Q: What does r²SCAN on r²SCAN+rVV10 geometries give for 2H-WS2 (P63/mmc) with Ta on 3.12% of the W sites (5.7×10²⁰ cm⁻³) (bulk layered crystal, periodic array of neutral dopants, at the undoped r2SCAN+rVV10 lattice, no spin-orbit coupling) (remark: not checked against measurements)?
A: The number of free holes per dopant atom is 1.

Task: estimate the LAK ΔSCF on r²SCAN geometries result for an N atom (bonded to 6 Ti at 2.10 to 2.14 Å; 3.0 Å from the defect's centre; 2.1 Å into the electrode from the electrode's outer plane) at O on N's site (4.2 Å into the electrode from the electrode's outer plane) in a stack of monoclinic HfO2(010) sandwiched between TiN(001) electrodes with an excess of 3.7 O atoms/nm² (remark: atoms' shifts narrowly missed their lab check; one small model of the interface).
Answer: N 1s BE shift vs. the same atom without the defect 0.10 eV